With r2SCAN meta-GGA, we obtain for HfY8N11 [P4mm] a volume per atom of 14.9 Å^3/atom.
Calculations on IrTi8Al15O40 [P1] with HSE06 hybrid DFT yield a formation energy from the elements of -3.04 eV atom⁻¹.
With r2SCAN+U, we obtain for VTiLa2O6 [P21/c] a theoretical E_g^dir of 1.08 eV.
Calculations on Au3Ge2P4 [C2/c] with r2SCAN meta-GGA yield a density ρ of 8.08 g/cc, a cohesion energy of 3.64 eV atom⁻¹ and a density of states at the Fermi level of 0.178 per eV per atom.
With HSE06 hybrid DFT, we obtain for C51S [R3] a magnetization M of 0.00 μB/atom.
With r2SCAN meta-GGA, we obtain for LaRuGe [I4/mmm] a formation energy from the elements of -0.75 eV atom⁻¹.
With r2SCAN meta-GGA, we obtain for Pd2Mg2Li [I4/mmm] a density ρ of 5.58 g/cc, an energy above the lowest-energy combination of other phases of 97 meV/atom, a cohesion energy of 3.12 eV atom⁻¹ and a density of states at the Fermi level of 0.28 per eV per atom.
With r2SCAN meta-GGA, we obtain for Ag2ZnGeSe2S2 [C2] a magnetization M of 0.00 μB/atom.
With r2SCAN+rVV10, we obtain for AlBeHgCuTe4 [Pc] a shear modulus of 25 GPa and an E-modulus of 66 GPa.
Calculations on In7Cu8AcO16 [C2/m] with HSE06 hybrid DFT yield a theoretical energy gap of 1.85 eV.
With HSE06 hybrid DFT, we obtain for NaTlCd2Te4 [I-42m] a theoretical E_g^dir of 1.32 eV.
With HSE06 hybrid DFT, we obtain for Sn16In16NiO55 [P-43m] a theoretical energy gap of 1.73 eV.